First-principles data

crystal & space group & functional & remark & ΔE$_f$ [eV/atom] \\
\hline
IrPdGe2 & P21 & revPBE & doubtful: it includes the strain energy of another functional's geometry & -0.22 \\
VFeP$_2$S$_6$ & C2 & rVV10 & - & -0.50 \\
InGa$_2$Al$_3$P$_6$ & Cm & SevenNet-l3i5 (machine-learned potential) & - & -0.50 \\
Sr6SiGeO2 & Imm2 & BLYP+D3(BJ) & - & -1.78 \\
C54 TiGe$_2$ & - & PBE & - & -0.42 \\
HfZr$_2$TaSi$_4$ & Pmmm & r²SCAN & doubtful: it includes the strain energy of another functional's geometry & -0.43 \\
CdZnSe$_2$ & P$\bar{4}$m2 & PBE & - & -0.63 \\
Zn2SSe & P3m1 & PBE & doubtful: it includes the strain energy of another functional's geometry & -0.75 \\
Ti$_2$ZrC$_3$ & P$\bar{3}$m1 & PBE & - & -0.85 \\
MgCu$_2$ZnO$_4$ & Pm & vdW-DF & doubtful: it includes the strain energy of another functional's geometry & -1.34 \\
CdPbSSe & P3m1 & revPBE & doubtful: it includes the strain energy of another functional's geometry & -0.50 \\
PbCdS2 & P4/mmm & PBEsol & - & -0.49 \\